Computed values

compound; system; theory; remark; mean O-Cu ICOHP (added O bonded to 4 Cu) [eV]; mean O-Cu bond order ICOBI (added O bonded to 4 Cu)
O/Cu(110) with 11.2 O atoms nm⁻² adsorbed on the originally clean surface; 0.72 nm² cell; r²SCAN+rVV10; "a rebuilt layer, which a real surface needn't reach; from a provisional projection; r2SCAN+rVV10's magnetism here may be an artefact"; -2.07; 0.26